Computed values

elementary step CHCHCCHCHC* + * → CHCCHCHC* + CH* on Co(0001) by rev-vdW-DF2 (remark: not checked against measurements) => reaction energy E$_{rxn}$, non-interacting separate adsorbates -0.14 eV
gas-phase reaction NH2F → NHF + H by ωB97M(2)//PBE0-D3(BJ) (remark: not checked against measurements) => ΔH$_{diss}$(298 K) of the bond 377.1 kJ/mol
breaking of the Si–O bond by an aqueous F⁻ ion in a Si(NH$_2$)$_2$(OH)-OSiH$_3$ cluster representing silicon oxynitride, microsolvated by 3 extra waters, 1 mol/L etchant, associative route by PBE0-D3(BJ)/SMD//B3LYP-D4 (remark: this method missed its lab check; the change with temperature is unreliable) => log10 of the per-bond transition state theory rate in s⁻¹ at 80 °C in 1 M etchant 1.3
the gas-phase dissociation Si(OMe)2(OtBu) → Si(OMe)(OtBu) + OCH3 by r2SCAN-D4//ωB97X-D3(BJ) (remark: not checked against measurements) => bond dissociation energy (BDE) at 0 K 2.93 eV
gas-phase abstraction pathway from ReF$_6$ + SiH$_3$ to ReF$_5$ + SiH$_3$F by CCSD(T)//ωB97X-D3(BJ) (remark: the same calculation in ωB97M-V missed its lab check on transition metals' reaction enthalpies; strong spin-orbit coupling is left out) => H(products) − H(reactants) at 298 K -266.7 kJ/mol
O$_2$* ⟶ 2 O* on Mo$_5$Si$_3$(110) with Si termination by r2SCAN+rVV10//rev-vdW-DF2 (remark: not checked against measurements) => reaction energy E$_{rxn}$, non-interacting separate adsorbates -4.65 eV
elementary step Al(C$_2$H$_5$)$_3$* → Al(C$_2$H$_5$)$_2$* + C$_2$H$_5$* over the Al termination of RuAl(100) covered by an additional 14.9 Al atoms per nm², slab area 1.07 × 10⁻¹⁴ cm² per cell by r2SCAN+rVV10//rev-vdW-DF2 (remark: the same calculation in rev-vdW-DF2 missed its lab check on clean surfaces' barriers; an adsorbed state may be short-lived; the layer is metastable; no saddle, as the path falls straight to the products) => energy barrier of the proposed pathway from the adsorbed reactant 0.03 eV
elementary step AlH$_2$F* + * → AlH$_2$* + F* on W(110) by r2SCAN+rVV10//rev-vdW-DF2 (remark: the same calculation in rev-vdW-DF2 missed its lab check) => forward barrier E$_a$,fwd, referenced to the adsorbed reactant 1.29 eV, E$_{TS}$ − E(gas-phase reactant) -2.51 eV
Cl at the Σ5 (210)[001] symmetric tilt grain boundary in fcc Rh, substituting on the most open Rh site, one solute atom per 0.81 nm² by r²SCAN (remark: this method missed its lab check) => solute segregation energy, referenced to a substitutional site in bulk Rh (negative values favour segregation) -1.40 eV
gas-phase ligand exchange Pt(CH3)2(cod) + Si2H6 → PtH(CH3)(cod) + CH3SiH2SiH3, cod: 1,5-cyclooctadiene by r2SCAN-D4//ωB97X-D3(BJ) (remark: not checked against measurements; part of the path wasn't followed, so the barrier may be higher) => enthalpy of the singlet transition state for step 1 of 2 relative to the separated reactants at 298 K 54.0 kJ/mol
free-standing (111) slab of polar orthorhombic (Pca21) Hf$_{0.5}$Zr$_{0.5}$O$_2$ with 5 cation layers, polar axis c, Hf and Zr in alternate planes, at +3% biaxial strain, with 1 × (OH⁻ added on the positive face and H⁺ added on the negative face) per 48 Å² cell by r2SCAN+rVV10 (remark: not checked against measurements) => average bond length of OH coordinated to 2 cations on the negatively polarized surface 2.23 angstrom, avg. Bader partial charge of OH (bound to 2 cations, negative polar surface) -0.72 e
gas-phase reaction TaCl4(acac) → TaCl3(acac) + Cl, acac: acetylacetonato by a collision-limit estimate on PBE0-D3(BJ) (remark: not checked against measurements) => log10 of the upper-bound first-order rate constant (s⁻¹) in the high-pressure limit at 200 °C -22.0, log10 of the upper-bound first-order rate constant (s⁻¹) in the high-pressure limit at 300 °C -15.1, log10 of the upper-bound first-order rate constant (s⁻¹) in the high-pressure limit at 400 °C -10.3